First-principles data

| Compound | Space group | Method | Calculated energy band gap [eV] |
|---|---|---|---|
| Ba$_{2}$CePuO$_{6}$ | No. 225 | HISS | 3.95 |